DFT results

Task: estimate the transition-state theory on HSE06-D3(BJ)//r2SCAN+rVV10 result for the reaction [C5H9O2]* + Ru(tmm)(CO)3 → [C5H9O2]Ru(tmm)(CO)2* + CO (Ru(tmm)(CO)3 = tricarbonyl(trimethylenemethane)ruthenium) at a full inhibitor layer of pivalic acid (bound by tBuCOOH + OH* → C5H9O2* + H2O; 2.8 per nm²) on amorphous SiO2 film surface with an areal OH density of 4.1/nm² (surface cell area 1.45 nm², p = 10 Pa) (remark: not checked against measurements; an unconfirmed saddle; one patch of a glass that a learned potential made; the slab has a lower form; with estimated vibrations).
Answer: lg(r_net / s⁻¹) per site, competing pathways excluded, T = 150 °C -20.2, lg(r_net / s⁻¹) per site, competing pathways excluded, T = 250 °C -16.7 and lg(r_net / s⁻¹) per site, competing pathways excluded, T = 350 °C -14.3